Calculated properties

| compound | space group | system | theory | energy of formation [eV] |
|---|---|---|---|---|
| Nb3Si2 | P4/mbm | neutral Nb vacancy, site 2a at 0 0 0, Nb-rich | DFT (r2SCAN) | 2.38 |